formula  symmetry  case  functional  remark  highest optical phonon frequency at Γ [1/cm]
Al4AsSbBi2  P2/m  P = 0.5 GPa  HSE06 hybrid DFT  without LO-TO splitting  280